| crystal | space group | functional | result |
|---|---|---|---|
| Pb4HgK3 | #59 | DFT-r2SCAN | N(E_F) including spin-orbit coupling 0.34 per eV per atom |
| Rh3B2 | Fdd2 | DFT-r2SCAN | interband imaginary permittivity ε″ at 0.5 eV 69; interband imaginary permittivity ε″ at 0.75 eV 40; interband imaginary permittivity ε″ at 1 eV 29; interband imaginary permittivity ε″ at 1.25 eV 25; interband imaginary permittivity ε″ at 1.5 eV 21; interband imaginary permittivity ε″ at 2 eV 16 |
| Al3NiY8 | #186 | DFT-r2SCAN | first-neighbor distance r(Y–Ni) 2.68 Å; first-neighbor distance r(Y–Al) 3.02 Å |
| GaRh2Mg2Sc5 | #127 | DFT-r2SCAN | first-neighbor distance r(Sc–Rh) 2.61 Å; first-neighbor distance r(Sc–Ga) 2.91 Å; first-neighbor distance r(Mg–Rh) 3.07 Å |
| Au2AgNi | #123 | DFT-r2SCAN | volume per atom 15.7 Å³ per atom |
| Sn3Ir2Ti3 | #189 | DFT-r2SCAN | average Bader volume per Ti atom 10.4 Å^3; average Bader volume per Ir atom 22.4 Å^3; average Bader volume per Sn atom 22.3 Å^3 |
| Ta2VRu | P4/mmm | DFT-r2SCAN | N(E_F) including spin-orbit coupling 0.43 per eV per atom; cohesive energy E_c including the spin-orbit interaction 6.80 eV per atom |
| MgCu6OF11 | #1 | DFT-r2SCAN | first-neighbor distance r(Cu–O) 1.81 Å; first-neighbor distance r(Cu–F) 1.92 Å; first-neighbor distance r(Mg–F) 1.92 Å |
| ZnRu4Ti3 | #166 | DFT-r2SCAN | unscreened intraband plasma energy 4.26 eV; smallest principal Drude plasma energy ħω_p 4.19 eV; lowest volume plasmon energy E_p 11.03 eV; opaque-surface solar absorptance α_sol 43 %; T_vis of a 10 nm film 12 %; energy width ΔE of the hyperbolic window 0.00 eV |
| PtYP | #194 | DFT-r2SCAN | N(E_F) including spin-orbit coupling 0.32 per eV per atom; cohesive energy E_c including the spin-orbit interaction 5.71 eV per atom |
| MnNiIrAl | F-43m | DFT-r2SCAN | real relative permittivity (n² − k²) at 633 nm -1.8; imaginary part of the dielectric function at 633 nm 21 |
| ordered Cu2In0.5Al0.5 | #216 | DFT-r2SCAN | interband imaginary permittivity ε″ at 3 eV 9.7; interband imaginary permittivity ε″ at 5 eV 6.6 |